crystal & space group & system & functional & remark & result \\
\hline
gaseous Mo(SiCl2I)I3 & - & - & PW6B95-D3(BJ)//ωB97X-D3(BJ) & the singlet is spin-contaminated, so the true gap may be twice this & energy of the singlet relative to the triplet 28.0 kJ/mol \\
amorphous In-Ga-Zn oxide (In:Ga:Zn = 1:3:6) & - & H atom (neighbours Ga at 1.59 Å (which has 3 O), Zn at 1.72 Å (4 O); nearest O at 2.29 and 2.48 Å) at an O vacancy with one H 4.0 Å away (charge 0; as H on metal; the missing O was bonded to 1 Ga and 3 Zn; the metals nearest to the vacant site are Zn at 1.6 Å, Zn at 1.7 Å, Zn at 1.8 Å, Zn at 3.5 Å and Zn at 3.5 Å) & LAK on r2SCAN geometries & not checked against measurements; a learned potential made the glass; this form is never the stable one in HSE06 & isotropic ¹H hyperfine coupling 13.9 MHz; principal ¹H hyperfine value (smallest in size) 12.4 MHz; principal ¹H hyperfine value (middle in size) 12.7 MHz; principal ¹H hyperfine value (largest in size) 16.5 MHz \\
a-SiO2 terminated by OH at an areal density of 4.1 nm⁻² & - & band of the N-C stretch of CH2 bonded to C and N (mixed with the N-C stretch of CH3 bonded to N; 2 modes per cell) at the reacting site after the step O-H* + O-Hf(NEtMe)3* → (O)2Hf(NEtMe)2* + HNEtMe (earlier: Hf(NEtMe)4 binds at O-H and loses NEtMe as HNEtMe), computational cell 1.5 nm² in area & r2SCAN+rVV10 & such values missed their lab check in r2SCAN+rVV10; one small patch, and a learned potential made the glass; the product may have lower forms & harmonic wavenumber (intensity-weighted mean) 1170 cm-1 \\
the reaction Ti(C6H6)2(g) + 2 SiH3N(CH3)2(g) → TiSi2(s) + C6H6(g) + 2 CH3NCH2(g) + 3 C2H2(g) + 4 H2(g) & - & - & RPBE//rev-vdW-DF2 & this method missed its lab check, putting depositions too far uphill & electronic reaction energy 6.97 eV; reaction free energy with each gas at 1 bar (200 °C) 1.58 eV; reaction free energy with each gas at 1 bar (300 °C) 0.61 eV; reaction free energy with each gas at 1 bar (400 °C) -0.37 eV \\
4H-SiC & P63mc & Al on Si's site next to C on Si's site, 4H polytype, charge -1, on the Si site with 4 C at 1.88 to 1.89 Å, atom: Al with 4 C at 1.97 to 2.01 Å, part of the defect & DFT (r2SCAN) & - & Bader charge of Al (ground state) 2.29 e \\
rutile germania & #136 & Ge-site Sb complexed with Ge-site Si, charge +1, atom: Si with 6 O at 1.76 to 1.85 Å, part of the defect & DFT (r2SCAN) & - & Bader charge of Si (ground state) 3.25 e \\
bare, unpassivated (110) In0.5Ga0.5As & - & surface Ga atom (bonded to 3 As, and to Cl of the adsorbate; 0.6 Å below the adsorbate-free surface's top heavy atom) beside intact adsorbed HfCl4, surface concentration Γ = 0.69 nm⁻² & PBEsol ΔSCF on r2SCAN+rVV10 geometries & its lab check passed, but had no case like this; the alloy is an ordered stand-in; its calibration, in a metal, may not carry over & core-level Ga 2p3/2 binding energy (from the vacuum level of the adsorbate-free surface, calibrated to one measured line) 1121.66 eV \\
Cr in hcp Ru at the symmetric tilt grain boundary with boundary plane (20-21) and rotation axis [1-210] & - & solute swapped for a Ru atom 1.2 Å from the plane of the boundary, one per 0.72 nm² of boundary area & DFT (r2SCAN) & this method missed its lab check & segregation energy from a substitutional site in bulk Ru (negative if bound) -0.05 eV \\
amorphous In-Ga-Zn oxide (In:Ga:Zn = 4:2:3) & - & O atom (bonded to 2 Ga and 1 Zn; to 2 Ga and 2 Zn without the defect; 2.44 Å from the defect) at an O vacancy with one H 3.7 Å away (charge -1; as H on metal; the missing O was bonded to 1 In, 1 Ga and 2 Zn; the metals nearest to the vacant site are Zn at 1.6 Å, In at 2.0 Å, In at 2.2 Å, Zn at 2.3 Å and Ga at 3.0 Å) & DFT (r2SCAN) & not checked against measurements; a learned potential made the glass; it may ionize in a larger cell; metals trap two of the electrons, and in HSE06 such forms are almost never as stable as charge +1; without the cell's charged background, about 0.2 eV higher per unit of positive charge; with the core hole its sign may differ & initial-state O 1s binding-energy shift (relative to its element's mean in the defect-free film) 0.23 eV; initial-state O 1s binding-energy shift (relative to the same atom without the defect) -0.56 eV \\
interstitial Zn near the amorphous-SiO2-on-amorphous-InGaZnO4 interface (model 2) & - & 0.0 Å into the amorphous InGaZnO4 from interface 1, bonded to 4 O at charge +2, Fermi level at the VBM of amorphous InGaZnO4, against hcp Zn & hybrid DFT (HSE06) & one site in one model; includes a wider rearrangement of the stack; the defect moves or rebonds away from this site; not converged with the cell's size; a hybrid's energy for a metal is a doubtful reference; not checked against measurements & formation energy (charge +2) -4.87 eV \\
nitrided SiO2 on Si0.75Ge0.25(110) strained to the Si lattice constant & - & O atom (bonded to 2 Si at 1.60 to 1.66 Å with an angle of 157°; 3.1 Å from the defect's centre; 0.7 Å into the amorphous SiO2 from the interface) at a Si dangling bond (backed by two Si and one Ge) (charge -1; 0.3 Å into the Si0.75Ge0.25 from the interface) in a stack & PBEsol ΔSCF on HSE06 geometries & atoms' shifts narrowly missed their lab check; one small model of the interface & core-level O 1s binding-energy shift (relative to the same atom without the defect) -0.48 eV; initial-state part of the O 1s shift (relative to the same atom without the defect) -0.48 eV; final-state (screening) part of the O 1s shift (relative to the same atom without the defect) 0.00 eV \\
RhAl (rhodium aluminide) & #221 & Mg diffusion via vacancies, substitutional on the Rh site, paired with V_Rh & DFT (r2SCAN) & - & Bader charge of Mg (in the lowest state) 1.59 e; magnetic moment of Mg (in the lowest state) 0 μB; relaxation volume (in the lowest state) 1.3 Å³; shortest Mg-Al distance (in the lowest state) 2.66 Å; shortest Mg-Rh distance (in the lowest state) 2.93 Å \\
am-In2O3 & - & In atom (with a share of the trapped electrons; neighbours O at 2.21, 2.22, 2.24, 2.29 and 2.49 Å; nearest metal In at 2.99 Å; 1.98 Å from the defect) at an O vacancy with one H 2.5 Å away (charge -1; as H on metal; the missing O was bonded to 3 In; the metals nearest to the vacant site are In at 1.7 Å, In at 2.0 Å, In at 2.5 Å, In at 3.3 Å and In at 4.0 Å) & LAK on r2SCAN geometries & such values missed their lab check, which had only other elements; a learned potential made the glass; it may ionize in a larger cell; metals trap two of the electrons, and in HSE06 such forms are almost never as stable as charge +1 & quadrupole coupling C_Q of ¹¹⁵In 202 MHz; field-gradient asymmetry η 0.24 \\
Al–Y co-doped polar o-phase HfO2 (Pca2_1) with Al on 3.12% and Y on 3.12% of cation sites, compensated by vacancies on 1.56% of O sites & - & no applied stress, one quasirandom Hf30AlYO63 supercell, single-domain homogeneous reversal by way of the T phase (P4_2/nmc) & DFT (PBEsol) & not checked against measurements; the tetragonal structure is distorted & switching barrier 56.3 meV per formula unit; energy of the reversed state relative to the start, with the dopants left in place 8.2 meV per formula unit; spontaneous polarization (half the charge switched along c) 48.5 μC/cm² \\
Ge(111), with one H on each top Ge atom & - & etch step (*Ge)SiH2(OH) + HCl(g) → *GeH + SiH2Cl(OH)(g) (HCl breaking the last Si-Ge back bond), 1.25 nm² cell & HSE06-D3(BJ)//r2SCAN+rVV10 with a ωB97M-V cluster correction & not checked against measurements & adsorption energy before reaction (negative if bound) -0.29 eV; reaction energy (from the separated reactants to the separated products) -0.62 eV; reaction energy (from the separated reactants to the adsorbed products, before desorption) -0.89 eV; desorption energy of the gaseous product 0.27 eV \\
vacancy-compensated Nd-doped Pca2₁ HfO2, Nd on 6.25% of cation sites and vacancies on 1.56% of O sites & - & (111) epitaxial film, biaxial strain of +2%, alloy modelled by one Hf30Nd2O63 SQS, spatially uniform switching where the spacer layers turn polar and the polar layers turn into spacers & r2SCAN+rVV10 & another path to the same state is lower; 4f levels left out & volume per cation site (at the transition state) 35.63 Å³; calculated band gap (at the transition state) 4.03 eV \\
amorphous Ga-Zn-O with Ga:Zn = 1:2 & - & O atom (bonded to 2 Ga and 1 Zn; 3.29 Å from the defect) at an O vacancy (charge +2; the missing O was bonded to 1 Ga and 3 Zn; nearest metals Zn at 2.3 Å, Zn at 2.8 Å, Zn at 3.3 Å, Zn at 3.3 Å and Zn at 3.6 Å) & DFT (r2SCAN) & not checked against measurements; a learned potential made the glass; includes a lasting rearrangement of the glass; without the cell's charged background, about 0.2 eV higher per unit of positive charge; with the core hole its sign may differ & initial-state O 1s binding-energy shift (relative to its element's mean in the defect-free film) -0.17 eV; initial-state O 1s binding-energy shift (relative to the same atom without the defect) -0.20 eV \\
aminated monoclinic HfO2(001) covered with bridging NH2 (3.8 per nm²) and bridging OH (3.8 per nm²) & - & band of the bend of OH bonded to two Hf (mixed with the rock of CH3 bonded to Si; the lower in wavenumber of 2 such; one mode per cell) at the reacting site after the step N-H* + SiMe3(NMe2) → N-SiMe3* + HNMe2, computational cell 1.1 nm² in area & r2SCAN+rVV10 & the product may have lower forms & share of the named motion in the band 45 % \\
TaN (tantalum mononitride) & #187 & Ca diffusion via vacancies, substitutional on the Ta site, paired with V_Ta & PBEsol on r2SCAN geometries & not checked against measurements; a structure wasn't relaxed in its final electronic state & solute-vacancy binding energy (positive if they attract) 0.85 eV \\
AlN(0001), with three F for every four top Al atoms & - & surface Al atom (bonded to F and 3 N; 1.7 Å below the adsorbate-free surface's top heavy atom; one of 3 alike) beside intact adsorbed pyridine, coverage 1.00 per nm² & HSE06 ΔSCF on r2SCAN+rVV10 geometries & its lab check passed, but had no case like this; the slab has an unscreened polarization field; the slab's own field lowers the top's lines by roughly 0.55 eV against the substrate's; its calibration, in a metal, may not carry over; a bond of the surface opens & core-level Al 2p3/2 binding energy (from the vacuum level of the adsorbate-free surface, calibrated to one measured line) 79.77 eV \\
amorphous Ga-Zn oxide (Ga:Zn = 5:1) & - & O atom (bonded to 2 Ga and 1 Zn; 2.69 Å from the defect) at an O vacancy holding one H (charge -1; as H on metal; the missing O was bonded to 2 Ga and 1 Zn; nearest metals Ga at 1.6 Å, Ga at 1.6 Å, Zn at 2.3 Å, Ga at 2.9 Å and Ga at 3.1 Å) & DFT (r2SCAN) & not checked against measurements; a learned potential made the glass; metals trap two of the electrons; without the cell's charged background, about 0.2 eV higher per unit of positive charge; with the core hole its sign may differ & initial-state O 1s binding-energy shift (relative to its element's mean in the defect-free film) -0.38 eV; initial-state O 1s binding-energy shift (relative to the same atom without the defect) -0.27 eV \\
alpha-aluminum oxide & #167 & Al-site Os, charge 0, spin 1/2, about C3 symmetry, nucleus: O with 3 Al at 1.84 to 2.03 Å and 1 Os at 2.04 Å, 2.04 Å from the atom with the most spin, mean of 3 alike & PBEsol on HSE06 geometries & - & isotropic ¹⁷O hyperfine coupling a -1.87 MHz; axial ¹⁷O hyperfine coupling b (A∥ = a + 2b) -4.85 MHz; quadrupole coupling eQVzz/h of ¹⁷O 2.97 MHz; net spin on the atom (in its Voronoi cell) 0.033 electrons \\
a-In–Ga–Zn–O with cation ratio In:Ga:Zn = 1:4:1 & - & O atom (bonded to 2 In and 1 Ga at 1.91 to 2.16 Å), no defects, quench #3 & DFT (r2SCAN) & such values missed their lab check; a learned potential made the glass & quadrupole coupling C_Q of ¹⁷O 4.69 MHz; field-gradient asymmetry η 0.45 \\
HfO2/SiO2 on strained Si0.75Ge0.25(001) lattice-matched in plane to Si & - & Si atom (bonded to 3 O at 1.59 to 1.90 Å and 1 Si at 2.35 Å; bonded to the added O; at the Si0.75Ge0.25/SiO2 interface at the channel's upper face) at a Si dangling bond (backed by one Ge, one O and one Si) with added O (charge +1; 0.2 Å into the Si0.75Ge0.25 from the Si0.75Ge0.25/SiO2 interface at the channel's upper face) in a stack & HSE06 ΔSCF & atoms' shifts narrowly missed their lab check; one small model of the interface; the alloy is an ordered stand-in; the defect has rebonded away from its first site; the frozen core made Si's shifts 12% too large in test molecules & core-level Si 2p binding-energy shift (relative to the mean line inside the Si0.75Ge0.25 without the defect) 3.08 eV \\